Simulation summary

r²SCAN predicts that interstitial O at the Σ5 (210)[001] symmetric tilt grain boundary in L12 Al3Sc (one solute atom per 1.12 nm²) (remark: not checked against measurements) has a ΔE_seg for the preferred segregation site, vs an interstitial site in bulk Al3Sc (<0 = bound) of -0.72 eV.
GGA-PBEsol gives interstitial N at the coincidence interface of Al3Sc(111) with Si-terminated 3C-SiC(111) (one solute per 1.16 nm² of interface, lattice-matched at 4:13 surface cells with a 13.9° twist, mismatch strain of 4.1% and 4.1% taken up by SiC) (remark: not checked against measurements; an idealized interface, with no sites tried inside the SiC) a ΔE_seg for the preferred segregation site, vs an interstitial site in bulk Al3Sc (<0 = bound) of -1.45 eV.
r²SCAN gives interstitial B segregated to the Al3Sc(111)/α-quartz SiO2(0001) interface with O termination of the SiO2 (most stable interstitial site, one solute atom per 0.87 nm², matched at 3:4 surface cells, rotated by 30°, SiO2 strained by 1.7% and 1.7%) (remark: not checked against measurements; an idealized interface, with no sites tried inside the SiO2; the partner has distorted; a lower structure may exist) an E_segr vs interstitial solute in bulk Al3Sc (<0 = bound) of -1.91 eV.
RPBE predicts that interstitial N at the coincidence interface of Al3Sc(111) with N-terminated WC-type TaN(0001) (one solute per 0.87 nm² of interface, lattice-matched at 1:4 surface cells with a 0° twist, mismatch strain of -1.6% and -1.6% taken up by TaN) (remark: not checked against measurements; an idealized interface, with no sites tried inside the TaN) has a ΔE_seg for the preferred segregation site, vs an interstitial site in bulk Al3Sc (<0 = bound) of -0.28 eV.
RPBE predicts that interstitial O at the coincidence interface of Al3Sc(111) with N-terminated TiN(111) (one solute atom per 0.87 nm², matched at 1:4 surface cells, rotated by 0°, TiN strained by -3.4% and -3.4%) (remark: not checked against measurements; an idealized interface, with no sites tried inside the TiN) has a ΔE_seg for the preferred segregation site, vs an interstitial site in bulk Al3Sc (<0 = bound) of -0.86 eV.
GGA-PBEsol gives the interfacial carbon interstitial in coincidence-matched Al3Sc(111)/Ru(0001) (1 solute per 0.87 nm², 3:13 surface unit cell match, twist angle 16.1°, Ru strain 2.7% and 2.7%) (remark: not checked against measurements; an idealized interface, with no sites tried inside the Ru) a ΔE_seg for the preferred segregation site, vs an interstitial site in bulk Al3Sc (<0 = bound) of -0.47 eV.
r²SCAN gives interstitial O at the metastable form of the coincidence interface of Al3Sc(111) with N-terminated wurtzite AlN(000-1) (most stable interstitial site, one solute atom per 1.16 nm², matched at 4:13 surface cells, rotated by 13.9°, AlN strained by 3.2% and 3.2%) (remark: not checked against measurements; an idealized interface, with no sites tried inside the AlN; the clean interface may be only metastable) an E_segr vs interstitial solute in bulk Al3Sc (<0 = bound) of -2.13 eV.